According to r2SCAN, Mg6Cr2S9 (space group No. 162) has a mean atomic volume of 18 Å³/atom.
At the r2SCAN level, Co2VSb (space group Fm-3m) shows a mean atomic volume of 13 Å³/atom.
According to r2SCAN, BaSn2Sb2 (space group No. 166) has a mean atomic volume of 35 Å³/atom.
At the r2SCAN+rVV10 level, GaAlSe3 (space group No. 9) shows a mean atomic volume of 25 Å³/atom.
At the r2SCAN level, Al5BO5 (space group No. 146) shows a mean atomic volume of 13 Å³/atom.
At the r2SCAN level, Hf4CN3 (space group No. 123) shows a mean atomic volume of 12 Å³/atom.
At the r2SCAN level, Ba2SrAu2Al2O5 (space group No. 24) shows a mean atomic volume of 19 Å³/atom.
At the r2SCAN level, HfGeSi (space group No. 63) shows a mean atomic volume of 17 Å³/atom.